We ran r2SCAN+rVV10 on Na2Zn2Se3 (space group C2/c) and found that its bulk modulus is 38 GPa.